With DD-PBE0 on HSE06 geometries, we obtain for an indium–vacancy defect pair (In$_{Ge}$–V$_{Ge}$) in Ge (at the measured lattice, charge -2, spin 1/2, about C2h symmetry, nucleus: Ge with 4 Ge at 2.45 to 2.48 Å, 4.16 Å from the atom with the most spin, mean of 4 alike) (remark: probably depends on the cell's size; sensitive to the k-mesh; the isotropic part lacks core polarization) an isotropic hyperfine coupling A$_{iso}$ of the ⁷³Ge nucleus of -1.70 MHz and a ⁷³Ge axial hyperfine parameter b (defined by A∥ = a + 2b) of -0.68 MHz.